First-principles data

- Mn4Ru8SbAs3 (Pm-3m, No. 221): PBEsol ΔH_mix relative to MnRu2Sb (Fm-3m) and MnRu2As (Fm-3m) 8.082 meV/atom